DFT results

| Compound | Space group | System | Functional | Remark | Result |
|---|---|---|---|---|---|
| a 4-layer stack of WSe2 in AbA CaC AbA BcB stacking | - | sites lettered from the bottom, anions in capitals | rev-vdW-DF2 with spin-orbit coupling | not checked against measurements | proportion of the conduction-band-edge state localised in layer 1 from the bottom 17 %; proportion of the conduction-band-edge state localised in layer 2 from the bottom 46 %; proportion of the conduction-band-edge state localised in layer 3 from the bottom 29 %; proportion of the conduction-band-edge state localised in layer 4 from the bottom 8 % |
| clean (100) surface of tungsten | - | one impact of a neutral 25 eV He atom, incident along the normal, on a line that passes 1.36 Å from W at the top and 1.23 Å from W 1.5 Å below the top, slab at 0 K | r2SCAN molecular dynamics | not checked against measurements; the slab is thin for this impact; one trajectory, not a mean | kinetic energy of the transmitted He 21.70 eV; share of its energy that the transmitted He keeps 86.8 %; exit angle of the transmitted He (from the normal) 26 degrees; scattering angle of the transmitted He (from its incident direction) 26 degrees |
| OH-terminated amorphous InGaZnO4 (6.9 OH nm⁻²) | - | reaction [C6H6N]* + Hf(NMe2)4 → NMe2* + [C6H6N]Hf(NMe2)3 (Hf(NMe2)4 = tetrakis(dimethylamido)hafnium) at a full inhibitor layer of aniline (bound by aniline + OH* → C6H6N* + H2O; 4.3 per nm²), less one molecule per cell,, 1.16 nm² periodic slab model | rev-vdW-DF2//r2SCAN+rVV10 | not checked against measurements; may be too low, as electrons probably enter the slab's coarsely sampled conduction band; one patch of a glass that a learned potential made; the slab has a lower form | transition-state energy relative to the separated reactants 1.87 eV; ΔE‡ (from the adsorbed state) 2.67 eV; reaction energy with the products still adsorbed, referenced to the separated reactants 0.34 eV; overall energy change of reaction from isolated reactants to isolated products 0.39 eV |
| clean copper (111) surface | - | bis(cyclopentadienyl)cobalt adsorbed, 0.88 nm² periodic slab model | transition-state theory on r2SCAN+rVV10 | - | molecular desorption activation energy from the local Arrhenius slope at 250 °C 1.02 eV; log10(A_des / s⁻¹) for molecular desorption at 250 °C 17.0; log10 of the molecular desorption rate constant in s⁻¹ at 150 °C 4.9; log10 of the molecular desorption rate constant in s⁻¹ at 250 °C 7.2; log10 of the molecular desorption rate constant in s⁻¹ at 350 °C 8.8; log10 of the molecular desorption rate constant in s⁻¹ at 450 °C 9.9 |
| HF adsorbed on hydroxylated m-ZrO2(-111), 4.5 bridging OH nm⁻² | - | associative (non-dissociative) adsorption at 0.75 nm⁻² | r2SCAN+rVV10 | at best metastable, as a reacted form is lower in r2SCAN+rVV10 | shortest F(adsorbate)-Zr(surface) bond length 2.26 Å; shortest F-H···O hydrogen bond length, from adsorbate H to acceptor O 1.28 Å; maximum adsorption-induced F–H bond length change 0.163 Å |
| the reaction RhCl(CO)2* + H* → Rh(CO)2* + HCl* on Rh(211) | - | - | RPBE//rev-vdW-DF2 | probably too high; no saddle, and the path may rise further; a reactant or product has no intact minimum | peak energy of the proposed reaction pathway with respect to the separately adsorbed reactants 1.68 eV |
| reaction Mo((CH3)3CNH)(NH3)* → Mo((CH3)3CN)(NH3)* + H* on Mo/N-terminated β-Mo2N(001) | - | - | rev-vdW-DF2 | this method missed its lab check; the program warned about an electronic state; the barrier may be too low, as DFT didn't follow the whole path | Ea from the adsorbed reactant 1.06 eV |
| amorphous In-Ga-Zn oxide (In:Ga:Zn = 1:2:1) | - | O atom (bonded to 1 In and 2 Ga at 1.81 to 2.13 Å), defect-free, quenched sample 1 | r2SCAN with semicore states | such values missed their lab check; a learned potential made the glass; the sign means little, as η is near 1 | ¹⁷O quadrupole coupling constant (C_Q) 5.35 MHz |
| bare, unpassivated NiSi(010) (space group No. 62, Pnma setting, b shortest) | - | C atom (bonded to 2 C and O, and to Ni of the surface) of intact adsorbed acetylacetone (enol), 0.89 nm⁻² coverage | PBEsol ΔSCF on r2SCAN+rVV10 geometries | not checked against measurements; the thin slab distorts; the surface is metastable, as it has a lower form | core-level C 1s binding-energy shift (relative to C bonded to O and 2 C in gaseous Hacac, 1.31, 1.38 and 1.49 Å from its heavy neighbours, after adding the adsorbate-free surface's work function) -1.86 eV |
| Sc-substituted GaN in the layered hexagonal phase, kept flat, with Sc at 8.33% cation-site occupancy | - | epitaxial constraint: wurtzite-phase (0001), biaxial strain +1%, single quasirandom configuration, Ga44Sc4N48 | r2SCAN meta-GGA | the same calculation in HSE06 missed its lab check | calculated band-gap energy (counting any defect levels) 2.23 eV |
| β-ZrF4(100) bearing one additional ZrF4 unit | - | reaction Zr(PMe3)* + 4 F* → ZrF4(PMe3)(g) at the added Zr atom (originally bonded to 6 F), in-plane supercell area: 1.54 nm2 | HSE06-D3(BJ)//r2SCAN+rVV10 | not checked against measurements; a state may be metastable | energy change on desorption of the etch product 2.25 eV |
| oxygen vacancy in amorphous Ga–Zn–O (Ga:Zn = 2:1) | - | EF at the CBM, referenced to ½O2 | HSE06 hybrid DFT | a learned potential made the glass; not checked against measurements | standard deviation of the formation energy over sites, charge state +2 0.70 eV; standard deviation of the formation energy over sites, charge state 0 0.33 eV |
| β-trisilicon tetranitride | P6_3/m | Ge dopant on a Si site (Ge_{Si}), direction-averaged, at a neutral defect density of 1e20 cm^-3 | r2SCAN + T-matrix and Boltzmann transport | this method missed its lab check; this method makes the pure crystal's conductivity far too high | added lattice thermal resistivity Δ(1/κL) at 300 K 4.4 m K/kW |
| amorphous Al2O3 with 7.2 OH per nm² | - | reaction O-H* + Mo(PhEt)2 → O-Mo(PhEt)(PhEt·H)* (Mo(PhEt)2 = bis(ethylbenzene)molybdenum) at a full inhibitor layer of bis(dimethylamino)dimethylsilane (bound by SiMe2(NMe2)2 + H* → SiC4H12N* + C2H7N; 1.8 per nm²), less one molecule per cell,, 1.11 nm² cell | HSE06-D3(BJ)//r2SCAN+rVV10 | not checked against measurements; an unconfirmed saddle; crowded by its periodic images; one patch of a glass that a learned potential made; the slab has a lower form | ΔE‡ (from the adsorbed state) 1.93 eV |
| S substituting for Si at the coincidence interface of tetragonal MoSi2(110) with Ti(0001) | - | 0.71 nm² of interface per solute atom, supercell with 4:9 surface cells, rotation angle 0.1°, in-plane strains in Ti of 2.8% and 2.5% | DFT (PBEsol) | the same calculation in r2SCAN missed its lab check; an idealized interface, with no sites tried inside the Ti; a lower structure may exist; a lower, rearranged form isn't counted; the conductor would break within itself first | Rice-Wang strengthening energy per solute atom (positive = strengthening, negative = embrittling), solute remaining on the MoSi2 surface -0.25 eV |
| amorphous Hf2Si2O5N2 | - | reaction Hf-N + H2O → Hf-OH + H-N of one molecule with one Hf-N bond, at one 2.08 Å bond picked as typical, with the attacked Hf bonded to 5 O and 2 N, and the leaving N to 1 Si and 2 Hf at angles of 106° and 122° to the bond, with the molecule beside it, before it reacts | r2SCAN+rVV10 | a learned potential made the glass; other bonds change too | distance of the departing nitrogen atom from the attacked hafnium atom 2.12 Å; Hf···O separation of the attacked centre and the guest molecule's O 3.30 Å; r(O_mol···H_transferred) 0.99 Å; d(N_leaving–H_transferred) 2.08 Å |
| the reaction Ti(N(CH3)2)3Cp(g) + 3 Al(C2H5)3(g) → Al3Ti(s) + 3 CH3NCH2(g) + 23/2 C2H4(g) + 7/2 H2(g) | - | - | ωB97M-V with measured sublimation enthalpies and rev-vdW-DF2's formation energy of the solid | this method missed its lab check | 298 K reaction enthalpy 10.79 eV |
| α-cristobalite SiO2(101) with a single-silanol density of 4.9 nm⁻² | - | band of the O-H stretch of hydrogen-bonded OH bonded to Si (one mode per cell) at the reacting site after the step O-H* + RuCp2 → O-Ru(C5H5)* + CpH, slab model with a cell area of 1.6 nm² | rev-vdW-DF2 | such values missed their lab check in r2SCAN+rVV10; the product may have lower forms | harmonic vibrational frequency 3371 1/cm |
| ZrCl4 on Ru(0001) bearing a (2×2) quarter layer of O at hcp sites | - | associative (non-dissociative) adsorption at 0.99 nm⁻² | vdW-DF2 | not checked against measurements | E_slab+ads − E_slab − E_ads,free -1.70 eV |
| OH-terminated amorphous HfO2 (6.7 OH nm⁻²) | - | HfCl4 adsorbed on a full inhibitor layer of aniline (bound by aniline + OH* → C6H6N* + H2O; 4.2 per nm²), 1.19 nm² periodic slab model | r2SCAN+rVV10 | one patch of a glass that a learned potential made | shortest distance from the molecule's Hf to an inhibitor's C 2.75 Å; vertical position of the precursor's Hf atom relative to the topmost non-hydrogen atom of the unperturbed layer, positive above 0.4 Å; Bader charge of the adsorbate -0.09 e |
| reaction Al(CH3CH(CH2)CH3)2(CH3)* → Al(CH3CH(CH2)CH3)2* + CH3* on Al-terminated Al3Ta(110) | - | - | r2SCAN+rVV10//rev-vdW-DF2 | the same calculation in rev-vdW-DF2 missed its lab check; a bond is so stretched that an adsorbate may be little more than its pieces | Ea from the adsorbed reactant 0.50 eV |
| gas-phase dissociation SnH2(NHMe2) → SnH2 + HNMe2 | - | - | CCSD(T)//ωB97X-D3(BJ) | not checked against measurements | BDE at 0 K 1.07 eV |
| Mo(110)/a-Al2O3/Mo(110) MIM structure with 6.2 added oxygen atoms per nm² | - | O atom (bonded to 3 Al at 1.95 to 2.02 Å and 2 Mo at 2.41 to 2.50 Å; 2.7 Å from the defect's centre; 2.2 Å into the amorphous Al2O3 from the electrode's outer plane) at an O vacancy (1.2 Å outside the electrode's outer plane) in a stack | r2SCAN ΔSCF | atoms' shifts narrowly missed their lab check; one small model of the interface; the stack has a lower, rebuilt form | defect-induced shift in the O 1s binding energy of the same atom 0.03 eV |
| gaseous GeBr2I | - | name: dibromoiodogermyl radical | ωB97M-V without VV10//ωB97X-D3(BJ) | not checked against measurements | mean static electronic polarizability volume α′ 17.3 Å3 |